Simulation summary

Mn1 Si1 Sr1 (space group P4/nmm) by PBEsol → density of states within about 0.4 eV of the Fermi energy 0.754 states/eV per atom, DOS spin polarization near EF -20.76 %, G_VRH 25.14 GPa, E_VRH 60.74 GPa, second-order elastic constant C11 87.14 GPa, second-order elastic constant C12 30.65 GPa